Computed values

Within GGA-PBEsol, Zn<sub>2</sub>PdTi (Pmmn) is found to have an enthalpy of formation of -0.41 eV per atom. Pd<sub>2</sub>MgSb (Fm-3m) was studied in r²SCAN (remark: without LO-TO splitting), where its highest Γ-point phonon frequency equals 225 cm^-1. In5SnSb3Te (P1) (-3.6% uniaxial strain along [010], other dimensions held) was studied in PET-OMat-S (machine-learned potential), where its lowest optical phonon frequency at Γ (imaginary shown as negative) equals 40.00 cm^-1. Within r²SCAN, rutile-type calcium dichloride is found to have an enthalpy of formation of -2.72 eV per atom. When CaCl2 (Pnnm) is measured, the formation enthalpy is -2.747 eV/atom (298.15 K). Sn<sub>2</sub>Ag (I4/mcm) was studied in GGA-PBEsol, where its DOS within ~0.4 eV of E<sub>F</sub> equals 0.403 states/eV per atom. HfCu3S4 (P-43m) was studied in r²SCAN, where its enthalpy of formation equals -0.72 eV per atom. WNbSe<sub>2</sub>Te<sub>2</sub> (P3m1) was studied in rVV10, where its mean atomic volume equals 24.8 A^3/atom. Within HSE, CdSc2ZrO (P4/mmm) (on the lattice of MgSc2ZrO) is found to have a lowest optical phonon frequency at Γ (imaginary shown as negative) of 126.3 cm^-1. Within HSE, FrRb$_3$I$_4$ (Cmmm, orthorhombic) (same cell size and shape as FrK$_3$I$_4$) is found to have a calculated band gap of 4.87 eV. CoZnTi<sub>4</sub>N<sub>2</sub> (Amm2) (+1.2% biaxial strain in the (010) plane) was studied in GGA-PBEsol, where its a-axis length equals 4.192 Å, its b equals 2.905 Å, its c equals 15.68 Å, its theoretical density equals 5.978 g cm⁻³, its average distance from each atom to its closest neighbor equals 2.155 Å and its minimum first-shell distance around Ti equals 2.018 Å. Within PET-OMat-S (machine-learned potential), ceria (ceric oxide) (Fm-3m) (-2.4% biaxial strain in the (001) plane) is found to have a mean κ<sub>lat</sub> (T = 300 K) of 17.17 W/mK, a κ<sub>L</sub> perpendicular to c at 300 K of 17.00 W/mK, a lattice thermal conductivity parallel to c (300 K) of 17.52 W/mK and a directionally averaged lattice thermal conductivity at 300 K without isotope scattering of 17.20 W/mK. When unstrained CeO2 (Fm-3m) is measured, the thermal conductivity is 12 W/(m K) (300 K, technical insulator ceramic, not fully dense), the thermal conductivity is 11.7 W/(m K) (320 K) and the thermal conductivity is 11.5 W/(m K) (ceramic, 311 K, not fully dense, bulk density 6.20 g/cm3, high vacuum apparatus). Within GGA-PBEsol, Ti<sub>2</sub>BTe (R-3m) (on the lattice of Hf2BTe) is found to have a DOS within ~0.2 eV of E<sub>F</sub> of 0.769 states/eV per atom, a ⟨v<sub>F</sub>⟩ of 2.867 10⁵ m/s, a ħω_p (directional average) of 3.376 eV, a bare in-plane plasma frequency ω<sub>p</sub>,ab of 3.967 eV, a c-axis Drude plasma frequency of 1.647 eV and a direction-averaged resistivity scaling figure of merit (ρ<sub>0λ</sub>) of 14.02 10⁻¹⁶ Ω m². AlB2N3 (P-4m2) (+0.5% biaxial strain in the (001) plane) was studied in r²SCAN, where its calculated lowest direct band-gap energy E<sub>dir</sub> equals 3.879 eV. CoPt8 (I4/mmm) (-0.75% biaxial strain in the (001) plane) was studied in r²SCAN+rVV10, where its DOS within ~0.2 eV of E<sub>F</sub> equals 1.021 states/eV per atom, its spin polarization around the Fermi energy equals -17.18 %, its max. atomic spin moment m<sub>s</sub> equals 2.330 μ_B, its ΔE vs. the undeformed cell equals 1.485 meV per atom and its mean in-plane stress (negative in compression) equals -2.295 GPa. Within r²SCAN, Mg2Cd2SSe3 (P3m1) (+2% biaxial strain in the (11-20) plane, other dimensions held) is found to have a static dielectric constant of 8.4. Within PBEsol+DMFT, MgLaNi4 (F-43m) is found to have a largest long-lived d-shell local moment in the paramagnetic state of 0.129 μ_B, a highest instantaneous on-site magnetic moment of the d electrons of 1.000 μ_B and a quasi-particle mass in units of the bare band mass of 1.626. Within PET-OMat-S (machine-learned potential), Ni5SiAs (P4/mmm) is found to have a lowest optical phonon frequency at Γ (imaginary shown as negative) of 138.0 cm^-1. Within HSE, ordered Ta<sub>0.5</sub>Nb<sub>0.5</sub>Mo<sub>4</sub> (Cmmm) (-1% biaxial strain in the (001) plane) is found to have a mean atomic volume of 15.7 A^3/atom. Within PBEsol+SOC, Co8SnGe (C2/m) is found to have a calculated band gap of 0.00 eV. lanthanum cobaltate (Imma) (on the lattice of LaAlO3) was studied in HISS (remark: doubtful), where its calculated band gap equals 3.67 eV. As measured, unstrained LaCoO3 (R-3c) has a band gap of 0.3 eV. Within r²SCAN+SOC, Fe<sub>3</sub>V (Pm-3m) (-0.5% uniaxial strain along [111]) (remark: doubtful) is found to have a DOS within ~0.2 eV of E<sub>F</sub> of 0.868 states/eV per atom, a max. atomic spin moment m<sub>s</sub> of 2.402 μ_B and a largest magnitude of the atomic orbital moment μ<sub>L</sub> of 0.068 μ_B. WFeCoSi (F-43m) was studied in LDA (remark: doubtful: it includes the strain energy of another functional's geometry), where its enthalpy of formation equals -0.17 eV per atom. Within MACE-MPA-0 (machine-learned potential), CuRb<sub>3</sub>I<sub>2</sub> (Immm) (+0.5% biaxial strain in the (001) plane) is found to have a mean atomic volume of 49.0 A^3/atom. Within r²SCAN, PtPdSb (F-43m) is found to have an enthalpy of formation of -0.28 eV per atom.